Formula & System & Theory & Remark & ΔE of ligand uptake [eV] \\
\hline
(01$\bar{1}$2) surface of α-AlF$_{3}$ at its pentacoordinate site & reaction Al(SCH3)2* + F* + CH3SH(g) → Al(SCH3)3* + HF(g) at a top Al atom (originally bonded to 5 F), periodic surface cell, 1.92 nm² in area & ωB97M-V//r2SCAN+rVV10 & not checked against measurements; a state may be metastable & 2.05 \\